Calculated properties

Crystal; Space group; Method; Polycrystalline longitudinal elastic wave velocity vl [km s⁻¹]; Transverse sound velocity vt of the polycrystalline aggregate [km s⁻¹]; Debye temperature from elastic constants [K]
VMnFe4; F-43m; PET-OMat-S (machine-learned potential); 5.572; 3.222; 467.8